DFT results

Within PBEsol, Mg2CdZnS3O (#6) is found to have a bulk modulus of 73 GPa.

Within PBEsol, Li2ScInO4 (#119) is found to have a bulk modulus of 107 GPa.

LaYSc2O6 (#31) was studied in SevenNet-0 (machine-learned potential), where its bulk modulus equals 152 GPa.

La4Ru2MnFeSi4 (#121) was studied in MACE-MPA-0 (machine-learned potential), where its bulk modulus equals 45 GPa.

In4Al4P4SbAs3 (#160) was studied in PBE, where its bulk modulus equals 60 GPa.

TiNbN2 (P-6m2) was studied in MACE-MPA-0 (machine-learned potential), where its bulk modulus equals 326 GPa.

SnPtS2Se2 (#6) was studied in PBE+D3(BJ), where its bulk modulus equals 46 GPa.

Al4As3P (P-43m) was studied in PBE, where its bulk modulus equals 71 GPa.

Within PET-OMat-S (machine-learned potential), Pt6Li6Zn2SnGe (#42) is found to have a bulk modulus of 104 GPa.

Ge2SnSiO8 (#71) was studied in MACE-MPA-0 (machine-learned potential), where its bulk modulus equals 208 GPa.

Within PBEsol, Ba2BiSbO4Cl2 (Amm2) is found to have a bulk modulus of 45 GPa.

CdIrO3 (#63) was studied in MACE-MPA-0 (machine-learned potential), where its bulk modulus equals 142 GPa.

ordered CrAs0.5Sb0.5 (#31) was studied in PET-OMat-S (machine-learned potential), where its bulk modulus equals 58 GPa.

Ba2SiGe3 (C2221) was studied in PET-OMat-S (machine-learned potential), where its bulk modulus equals 39 GPa.

ordered InTe0.5Se0.5 (#160) was studied in PBE+D3, where its bulk modulus equals 25 GPa.

InGaAl2P3As (#25) was studied in PBE, where its bulk modulus equals 71 GPa.

Experiment gives CaSe (Fm-3m) a bulk modulus of 52 GPa (298 K, isothermal). Within PET-MAD-S 1.6 (machine-learned potential), B1 calcium monoselenide is found to have a bulk modulus of 51 GPa.

HfNb2TiO8 (Pmmm) was studied in MACE-MPA-0 (machine-learned potential), where its bulk modulus equals 208 GPa.

Ag5Bi (#155) was studied in PET-OMat-S (machine-learned potential), where its bulk modulus equals 69 GPa.

Within PET-OMAD-S (machine-learned potential), Zn6SeSTe4 (#21) is found to have a bulk modulus of 55 GPa.

In4AlGaP2As4 (#1) was studied in PBEsol, where its bulk modulus equals 64 GPa.

Within PET-OMat-S+D3(BJ) (machine-learned potential), Cd6S3TeSe2 (#157) is found to have a bulk modulus of 52 GPa.

Within PET-OMat-S (machine-learned potential), GeSi3C3Sn (#156) is found to have a bulk modulus of 130 GPa.

In2Ga2As3Sb (#160) was studied in PBEsol, where its bulk modulus equals 57 GPa.

Within MACE-MPA-0 (machine-learned potential), MgCu2ZrC2 (#123) is found to have a bulk modulus of 129 GPa.

Within LDA, MgZnIn4O8 (#216) is found to have a bulk modulus of 158 GPa.

Cd4S3O (Pm-3m) was studied in PBEsol, where its bulk modulus equals 92 GPa.

Ga6AsN5 (#157) was studied in PET-MAD-S 1.6 (machine-learned potential), where its bulk modulus equals 158 GPa.

In2Al5AsSb4P2 (#8) was studied in PET-MAD-S 1.6 (machine-learned potential), where its bulk modulus equals 57 GPa.

Within MACE-MPA-0+D3(BJ) (machine-learned potential), BiSbSTe2 (#160) is found to have a bulk modulus of 39 GPa.

Within PET-OMAD-S (machine-learned potential), MgAg2 (Immm) is found to have a bulk modulus of 82 GPa.

LaPrZn6Si4 (P6/mmm) was studied in PET-OMat-S (machine-learned potential), where its bulk modulus equals 77 GPa.